Calculated properties

Crystal  Symmetry  System  Functional  Remark  Result
Sn3WO6  No. 15  neutral Sn vacancy, 8f site at (0.17, 0.15, 0.88), Sn-rich conditions  r2SCAN+rVV10  -  defect formation enthalpy ΔHf 1.99 eV
Cu2GaAlTe4  No. 82  excess electron self-trapped as a small polaron  r2SCAN+rVV10  no self-trapped carrier was found  self-trapping energy 0.00 eV
Na14Mn2O9(10-10) surface  No. 147  terminated by Na over NaO, from the bulk band edges  r2SCAN+U  -  valence band maximum below the vacuum level 2.81 eV
AlTiN2  No. 123  Ca at infinite dilution  DFT (r2SCAN)  it replaces Al  dissolution energy at saturation -1.28 eV; ΔV on adding the solute 8.4 Å³ per solute atom
chalcopyrite In0.5Al0.5As  No. 122  interstitial H  DD-RSH-CAM  -  charge-state transition level (-/+) referenced to the VBM 1.15 eV; charge-state transition level (-/+) under the CBM 0.64 eV
η-AuSn4  No. 68  (Au_Sn + Sn_Au) defect complex, charge: 0  DFT (r2SCAN)  -  ΔE for site exchange of a nearby atom pair 0.82 eV
SrHfPt(102) surface  No. 129  terminated by Hf over Pt  DFT (r2SCAN)  -  surface energy per unit area 1.08 J/m^2
Sr3Al2As4  No. 15  Se atom occupying an As lattice site, 8f site at (0.16, 0.08, 0.57)  hybrid DFT (HSE06)  -  charge-state transition level (0/+) referenced to the VBM 1.74 eV; donor ionization energy (0/+) 0.04 eV